Simulation summary

| crystal | symmetry | system | functional | remark | result |
|---|---|---|---|---|---|
| (31-42) twin boundary in WC-type WC | - | - | r2SCAN | - | minimum C-C distance 1.49 Å; minimum C–W separation 2.06 Å; minimum W-W distance 2.47 Å |
| gas-phase reaction Ba(dmap)2 + H2O → Ba(OH)(dmap) + Hdmap | - | dmap: 1-dimethylamino-2-propoxo | CCSD(T)//PBE0-D3(BJ) | not checked against measurements | reaction enthalpy ΔHr at T = 298 K 44.7 kJ mol⁻¹ |
| antipolar orthorhombic (Pbca) ZrO2 with Si on 6.25% of the cation sites, with the dopants filling adjacent cation planes in turn, normal to the polar phase's c axis | - | Zr30Si2O64 supercell, cell shape and volume relaxed to zero stress | LDA | not checked against measurements | short lattice constant of the pseudocubic cell 4.980 Å; intermediate edge length of the pseudocubic cell 5.027 Å; longest cell edge in the pseudocubic setting 5.221 Å |
| polar orthorhombic (space group No. 29) Hf0.5Zr0.5O2 co-substituted with Al (6.25% of cation sites) and Sc (6.25% of cation sites) plus compensating O-site vacancies (3.12% of O sites) | - | fully relaxed Hf14Zr14Al2Sc2O62 supercell, one special quasi-random structure | r2SCAN | a more distorted form of the stress-free polar phase is lower | mean static dielectric constant at fixed strain 26.5; εaa(0) at fixed strain, a being the long axis 20.9; clamped static relative permittivity along b 26.4; static k value along the polar c axis at fixed strain 32.3 |
| gas-phase reaction TaCl3(OiPr)2 → TaCl3(OiPr) + OiPr | - | - | PBE0-D3(BJ) | - | Ta-L bond length in the reactant (L = leaving ligand, bound through O) 1.834 Å; summed Wiberg-Mayer bond order to the departing ligand 1.14; relaxed force constant of the breaking bond 446 N/m; q_Bader(leaving ligand) in the reactant -0.49 e; non-ZPE-corrected dissociation energy to fragments in their unrelaxed geometries 505 kJ mol⁻¹ |
| isolated Ag adatom on Ir(111) | - | - | r²SCAN+rVV10 | this method missed its lab check on metal adatoms | energy of adsorption from the free atom (negative for stable adsorption) -2.961 eV |
| gaseous Nb(SH)2 | - | name: bis(sulfanyl)niobium | ωB97M-V without VV10//ωB97X-D3(BJ) | - | permanent dipole moment 2.68 D |
| third intermediate in the aqueous cleavage of the Si-Si bond of SiH2(OH)-Si(OH)3 (a cluster model of silicon) by HF2⁻ | - | 3 further explicit waters, etchant at 1 mol/L, associative path; at this point: with the bond broken and a new group on the center | ωB97M-V/SMD//B3LYP-D4 | - | IAO atomic charge at the Si centre 1.46 e; intrinsic atomic orbital (IAO) charge of the departing silicon 0.81 e |
| polar orthorhombic (Pca21) HfO2 with La on 6.25% of the cation sites and Mo on 3.12% of the cation sites | - | stress-free, one quasi-random Hf29La2MoO64 cell | r²SCAN+rVV10 | - | mean Born charge of lanthanum 4.34 e; mean Born charge of hafnium 5.23 e; mean Born charge of molybdenum 6.23 e; mean Born charge of oxygen -2.60 e |
| Si(111), with one Cl on each top Si atom | - | etch step Cl(g) → Cl (on the site's own Si), with the surface's Si-Si and Si-Si (the named bond) parted (the first reaction of Cl• near the Si-Si back bond of (*Si)2SiCl2; once the site has reacted with 1 Cl2), 1.15 nm² cell | transition-state theory on RPBE//r²SCAN+rVV10 | r2SCAN+rVV10 missed its lab check on barriers; an adsorbed atom starts beneath the surface; another bond may react more easily; includes the strain of a crowded layer; semilocal DFT tends to lower or remove radicals' barriers | log10 of the rate constant (s⁻¹) from the adsorbed state at 25 °C 2.8; log10 of the rate constant (s⁻¹) from the adsorbed state at 250 °C 6.8 |
| gaseous 2-C4F6 | - | name: hexafluoro-2-butyne | ωB97X-D3(BJ) | - | ZPE correction 1.081 eV |
| gas-phase reaction SnCl2 + HCOOH → Sn(HCOO)Cl + HCl | - | - | transition-state theory with Eckart tunneling on CCSD(T)//ωB97X-D3(BJ) | the same calculation in ωB97M-V missed its lab check on rates; its basis overbinds saddles with such heavy atoms, so the barrier is probably too low | log10 k_HPL at 100 °C (k in cm³/molecule/s) -14.7; log10 k_HPL at 200 °C (k in cm³/molecule/s) -14.6; log10 k_HPL at 300 °C (k in cm³/molecule/s) -14.5; log10 k_HPL at 400 °C (k in cm³/molecule/s) -14.4 |
| oxidative reaction between the HO2⁻ ion and the Si–H bond of SiH(GeH3)2–H (model cluster for SiGe) in aqueous medium | - | 3 more waters included explicitly, 1 mol dm⁻³ etchant, oxidation proceeds stepwise | ωB97M-V/SMD//B3LYP-D4 | this method missed its lab check; the change with temperature is unreliable | activation free energy at 80 °C (largest rise from the reactants or any earlier minimum) 97.9 kJ mol⁻¹; log₁₀(k_TST/s⁻¹) per bond (80 °C, [etchant] = 1 M) -1.6 |
| YNi3Ga2 | P6/mmm | r2SCAN structure | LAK | - | Sharvin conductance per unit area through the (0001) plane 0.832 ×10¹⁵ S/m²; Sharvin conductance per unit area through the (10-10) plane 0.251 ×10¹⁵ S/m²; Sharvin conductance per unit area through the (11-20) plane 0.246 ×10¹⁵ S/m²; Sharvin conductance per unit area through the (10-11) plane 0.753 ×10¹⁵ S/m² |
| fluorinated β-Ga2O3(010), with 11.6 F per nm² | - | reaction Ga(N2H4)* + N2H4(g) → Ga(N2H4)2* at a top Ga atom (originally bonded to 3 F and 2 O), 1.37 nm² cell | HSE06-D3(BJ)//r²SCAN+rVV10 | not checked against measurements; a state may be metastable; the surface is metastable, as it has a lower form | ligand-uptake reaction energy -1.19 eV |
| non-crystalline SiO2 with 4.1 surface OH groups per square nanometer | - | (2,4-dimethylpentadienyl)(ethylcyclopentadienyl)ruthenium adsorbed on a full inhibitor layer of bis(dimethylamino)dimethylsilane (bound by SiMe2(NMe2)2 + H* → SiC4H12N* + C2H7N; 2.1 per nm²), 1.45 nm² periodic slab, gas held at 10 Pa | transition-state theory on HSE06-D3(BJ)//r²SCAN+rVV10 | not checked against measurements; one patch of a glass that a learned potential made; the slab has a lower form; with estimated vibrations | log10(θ) at adsorption-desorption equilibrium for the intact molecule, 250 °C, reactions ignored -7.5 |
| m-zirconium oxide | - | H interstitial next to Sc substituting for Zr (H_i–Sc_Zr), charge 0, C1 symmetry, local vibrational mode: the highest of 3, mainly a stretch of O-H | r2SCAN | rough, as the stretch pulls hard on its neighbours | harmonic vibrational wavenumber 3402 cm-1; harmonic vibrational frequency of the deuterated defect (H → D) 2475 cm-1; harmonic vibrational frequency with ¹⁸O substituted for ¹⁶O at an O site 0.98 Å from the defect H atom 3391 cm-1 |
| NiCl2(10-14) | - | reaction Ni* + Cl* + CH4(g) → Ni(CH3)* + HCl(g) at a top Ni atom (originally bonded to 5 Cl), 1.44 nm² cell | HSE06-D3(BJ)//r²SCAN+rVV10 | not checked against measurements; another spin state is close in energy | ligand-uptake reaction energy 2.54 eV |
| the reaction WO2I2* → WOI2* + O* on Si-terminated tetragonal WSi2(112) | - | - | r²SCAN+rVV10//rev-vdW-DF2 | the same calculation in rev-vdW-DF2 missed its lab check; the surface itself rearranges; an earlier saddle may be higher; no saddle was found on the path | forward barrier on the proposed reaction coordinate, measured from the adsorbed reactant 0.37 eV; maximum energy along the proposed reaction path, relative to the gas-phase reactant -3.10 eV |
| clean (010)-oriented NiSi surface (Pnma convention, b shorter than a and c) | - | surface Si atom (bonded to 4 Ni and Si, and to Si of the adsorbate; 0.1 Å above the adsorbate-free surface's top heavy atom) beside intact adsorbed SiH2Cl2, surface coverage 0.89 nm⁻² | r²SCAN ΔSCF on r²SCAN+rVV10 geometries | its lab check passed, but had no case like this; the thin slab distorts; the surface is metastable, as it has a lower form; at best metastable, as a reacted form is lower | Si 2p3/2 core-electron binding energy (CEBE) from EF on a scale anchored to one measured line 99.17 eV; Si 2p3/2 binding energy shift relative to the substrate peak -0.40 eV; Si 2p3/2 core-level shift excluding final-state screening, relative to the same line of the substrate -0.42 eV; final-state relaxation term in BE(Si 2p3/2) − BE(substrate Si 2p3/2) 0.02 eV |
| gallium monoarsenide (GaAs) | F-43m | ordered alloy with carbon at a site fraction x = 1/8 on the gallium sublattice, neutral Ga7CAs8 supercell, space group F-43m, uniaxial tension along [111], all other stress components relaxed | RPBE | - | true tensile stress σ at ε = 1% 1.00 GPa; true tensile stress σ at ε = 2.5% 2.35 GPa; true tensile stress σ at ε = 5% 3.93 GPa; true tensile stress σ at ε = 6.2% 4.24 GPa; true tensile stress σ at ε = 7.5% 4.49 GPa; true tensile stress σ at ε = 8.1% 4.63 GPa |
| H-containing amorphous SiBCN (8 at.% H, simulated as Si28B24N54C8H10) | - | one N2 molecule | transition-state theory on r²SCAN+rVV10 | not checked against measurements; the glass is a bond-switching model; for the intact gas, which may also react with the glass; uncertain by an order of magnitude or more; a real film may be far more permeable; in some cells what the saddle joins is unconfirmed, or the top is approximate, as no saddle converged, or counted from a lower form of the glass | dilute-gas permeability at 25 °C (log10 of the value in mol/(m s Pa), median of 5 cells) -38.1; dilute-gas permeability at 200 °C (log10 of the value in mol/(m s Pa), median of 5 cells) -29.7; dilute-gas permeability at 400 °C (log10 of the value in mol/(m s Pa), median of 5 cells) -25.4 |
| reaction 8/3 IrAl(s) + Ir(acac)(CO)2(g) → 4/3 Al2O3(s) + 11/3 Ir(s) + 21/4 C(s) + 7/4 CH4(g) | - | acac: acetylacetonate | RPBE//rev-vdW-DF2 | this method missed its lab check, putting depositions too far uphill | reaction energy (electronic) -7.73 eV; reaction free energy at 200 °C with each gas at 1 bar -7.38 eV; reaction free energy at 300 °C with each gas at 1 bar -7.28 eV; reaction free energy at 400 °C with each gas at 1 bar -7.18 eV |
| gas-phase protolysis Ir(MeCp)(cod) + CH3OH → Ir(CH3O)(cod) + MeCpH | - | MeCpH: 1-methylcyclopentadiene, cod: 1,5-cyclooctadiene | PW6B95-D3(BJ)//ωB97X-D3(BJ) | the same calculation in ωB97M-V missed its lab check on activation energies; the saddle lies below the separated products; part of the path wasn't followed, so the barrier may be higher | 298 K activation enthalpy for the singlet channel measured from the separated-reactant asymptote 110.6 kJ mol⁻¹ |